Calculated properties

formula, space group, system, functional, (0/1+) CTL above the VBM [eV], (1-/0) CTL above the VBM [eV]
wurtzite GaN, "P63mc, #186", Li–Si defect pair (Li(Ga)–Si(Ga)), DFT (r2SCAN), -0.06, 0.35